Crystal, Space group, System, Method, Remark, Result
CoITe, -, atomically thin sheet, hybrid DFT (HSE06), -, calculated maximum bandgap in the neighbourhood of the Fermi energy 1.553 eV; calculated energy gap between occupied and unoccupied states 1.553 eV
monoclinic ordered Mg0.5Cd0.5Te0.5Se0.5, "Cc, #9", -, hybrid DFT (HSE06), -, conduction-band effective mass 0.16 m0
K3Au3As2, R-3m, "neutral As vacancy, 32-atom cell, from the pure elements", SevenNet-l3i5 (machine-learned potential), -, formation enthalpy 1.50 eV
Se4SnZr, -, "gallium substitutional on tin (Ga_Sn) in a sheet, doped with 16.7% gallium", DFT (r2SCAN), -, E_vac − E_F 6.32 eV
Rb2TiCl4Br2, I4/mmm, "(100) surface, 3.6 Å film", DFT (r2SCAN), -, electron affinity (EA) 4.65 eV
monoclinic ordered Sc0.5In0.5N, "C2/c, #15", "neutral nitrogen self-interstitial (N_i), 32-atom supercell", hybrid DFT (HSE06), doubtful, calculated maximum bandgap in the neighbourhood of the Fermi energy 1.035 eV
LiSnBr3, Cmc21, "sheet, 2 layers", DFT-LDA, -, cleavage energy E_cl 0.17 J/m2
monoclinic Hg2Te7Zn5, "Cm, #8", "aluminum substitutional on zinc (Al_Zn) (site 3 of 5), doped with 20% aluminum", DFT (PBEsol), -, calculated maximum bandgap in the neighbourhood of the Fermi energy 0.366 eV; calculated energy gap between occupied and unoccupied states 0.000 eV
monoclinic CdGeO4Zn, "Cm, #8", "nitrogen substitutional on oxygen (N_O) (site 4 of 8), doped with 6.25% nitrogen", PBEsol0, -, calculated maximum bandgap in the neighbourhood of the Fermi energy 2.492 eV; calculated energy gap between occupied and unoccupied states 2.492 eV; cell spin magnetic moment 1 Bohr magnetons; highest spin magnetic moment among all atomic sites 0.626 Bohr magnetons
tetragonal AlSc2Zn2, "P4/mbm, #127", "(100) face, 6.7 Å thick film", DFT (r2SCAN), -, E_vac − E_F 3.28 eV
PbTi3O7, P21/m, "Li substituting for Pb, 1 in 4", DFT (r2SCAN), -, "a-axis length 6.618 Å; lattice parameter b 3.769 Å; c-axis lattice parameter 10.75 Å; doped-site bond distance d_avg, averaged over the 5 nearest neighbours 2.199 Å; ΔV/V (per-atom volumes) -0.574 %"
tetragonal Mg2PtSiSr, "I4mm, #107", "silver substitutional on platinum (Ag_Pt), 1 of 5 replaced", PET-OMat-S (machine-learned potential), -, substitution energy 1.57 eV
monoclinic Al2BiGa4N8Sc, "Pm, #6", -, HSE12, -, calculated energy band gap 1.36 eV
triclinic ordered Mg0.2Zn0.4Hg0.4Se0.4Te0.6, "P1, #1", -, DFT (PBEsol), -, cell volume per atom 29.1 Å^3/atom
tetragonal AlBNb4, "P4/mcc, #124", "(101) face, 3.9 Å thick film", vdW-DF2, -, E_vac − E_F 4.18 eV
Sr2Ir3AgGa4, P-4m2, -, DFT (PBEsol), -, D(E) averaged from about 0.4 eV below to about 0.4 eV above E_F 0.474 states/eV per atom
tetragonal Co3Fe2Pt5, "P4/mmm, #123", -, DFT (PBEsol), -, D(E) averaged from about 0.2 eV below to about 0.2 eV above E_F 0.993 states/eV per atom; spin polarization ratio near the Fermi energy -57.82 %; modulus of rigidity (Hill average) 118.0 GPa; VRH-averaged elastic modulus E 304.7 GPa; C11 453.3 GPa; C12 108.3 GPa
cubic Al3CdPd12, "Im-3m, #229", -, mBEEF, -, cell volume per atom 14.6 Å^3/atom
LaTi2Ga4, -, "(100) film, about 14 Å thick (on the ordered crystal's own axes), with Zn for the outermost Ga", DFT (PBEsol), -, mean nearest-neighbour distance 2.712 Å; separation of the outermost nuclei along the surface normal 12.90 Å; substituent–host nearest-neighbor distance in the film 2.676 Å
monoclinic AgHf2NZr, "P2/m, #10", "arsenic substitutional on nitrogen (As_N), 1 of 6 replaced", hybrid DFT (HSE06), -, substitution energy 4.91 eV
CuFePd2, -, "slab model of the (100) surface, film thickness ca. 8 Å, Miller indices {110} in the underlying tetragonal lattice, Zn substitution at the outermost Cu positions", hybrid DFT (HSE06), -, calculated energy band gap 0.00 eV
Ga2Al3P5, I-4m2, "S substituting for P (site 1 of 3), 1 in 25", r2SCAN+rVV10, -, calculated maximum bandgap in the neighbourhood of the Fermi energy 1.874 eV; calculated energy gap between occupied and unoccupied states 0.000 eV
tetragonal CuPdZn2, "P4/mmm, #123", "neutral vacancy on the palladium sublattice (V_Pd), 32-atom supercell", rev-vdW-DF2, -, D(E) averaged from about 0.4 eV below to about 0.4 eV above E_F 0.317 states/eV per atom
orthorhombic C4CrMo2W, "Pmm2, #25", -, PBEsol+DMFT, -, highest long-lived on-site d-electron moment in the paramagnetic (PM) phase 0.032 Bohr magnetons; maximum equal-time d-shell moment 1.849 Bohr magnetons; mass enhancement m*/m 1.085